[rev-vdW-DF2] α-cristobalite SiO2(101) with 4.9 single silanols per nm², band of the antisymmetric Si-O stretch of O bonded to two Si (one mode per cell) at the reacting site after the step O-SiH3* + H2O → O-SiH2(OH)* + H2 (earlier: SiH3(NiPr2) binds at O-H and loses NiPr2 as HNiPr2), 1.6 nm² cell (remark: such values missed their lab check in r2SCAN+rVV10; the product may have lower forms): harmonic wavenumber = 1132 cm-1
[DFT (r2SCAN)] diamond cubic Si [Fd-3m], Cl-S pair (Cl(i)–S(Si)), charge +1, Cs symmetry, local vibrational mode: the only one, mainly a stretch of Si-Cl: harmonic wavenumber = 574 cm-1, harmonic wavenumber (64-site cell, one k-point) = 569 cm-1, harmonic wavenumber (³⁷Cl in place of ³⁵Cl at the defect's Cl) = 566 cm-1, harmonic wavenumber (³⁴S in place of ³²S at the defect's S) = 574 cm-1, harmonic wavenumber (³⁰Si in place of ²⁸Si at a Si 2.04 Å from the defect's Cl) = 566 cm-1